| formula | space group | case | theory | result |
|---|---|---|---|---|
| Al5N4P | I-4m2, #119 | neutral interstitial nitrogen, calculated in a cell of 50 atoms | DFT-HSE06 | density of states within about 0.4 eV of the Fermi level 0.054 states/eV per atom |
| scheelite-type BaWO4 | I41/a | Ce substituting for W, 1 in 4 | DFT-r2SCAN | computed widest gap near the Fermi level 2.367 eV; computed gap between filled and empty levels 0.436 eV |
| K2MnCl4Br2(101) | I4/mmm, #139 | 5.7 Å slab | DFT-PBEsol | net magnetic moment 0.33 μB/atom |
| In2V2O7 (indium vanadium oxide) | C2/m, #12 | (110) slab, 10.3 Å slab | PET-OMat-S (machine-learned potential) | surface energy 1.00 J/m2 |